Computed values

[hybrid DFT (HSE06)] Al7BN8 (space group Cm), Pd on B's site, an ordered alloy: full width at half maximum of the emission band at 300 K for hole capture at charge -2 = 0.54 eV
[DD-RSH-CAM] GaAl₃P₄ (space group P4̄3m, #215), Ca incorporated on the Al sublattice, alloy with an ordered atomic arrangement (remark: not converged with the cell's size; a lower state may be missing; this method missed its lab check on levels): PL band width W(300 K) for electron capture by the 0 state = 0.30 eV
[hybrid DFT (HSE06)] Zn₄SeS₃ (space group P4̄3m, #215), Ir incorporated on the Zn sublattice, alloy with an ordered atomic arrangement: PL band width W(300 K) for electron capture by the +1 state = 0.35 eV
[DD-RSH-CAM] Al4Sb3As (space group P-43m), Pd on Al's site, an ordered alloy: PL band width W(300 K) for electron capture by the 0 state = 0.23 eV
[DD-RSH-CAM] ZrSiO₄ (space group I4₁/amd, #141), Mo incorporated on the Si sublattice: full width at half maximum of the emission band at 300 K for hole capture at charge 0 = 0.80 eV
[DD-RSH-CAM] luzonite Ga3AlAs4 (space group P-43m), interstitial W, an ordered alloy (remark: a lower state may be missing; this method missed its lab check on levels): full width at half maximum of the emission band at 300 K for hole capture at charge 0 = 0.21 eV
[hybrid DFT (HSE06)] ferroelectric LiTaO₃ (space group R3c, #161), Ce incorporated on the Li sublattice (remark: a less sure level; not checked against measurements): full width at half maximum of the emission band at 300 K for hole capture at charge +2 = 0.67 eV
[hybrid DFT (HSE06)] α-AlF₃ (space group R3̄c, #167), Se incorporated on the F sublattice (remark: not checked against measurements): full width at half maximum of the emission band at 300 K for hole capture at charge -1 = 0.81 eV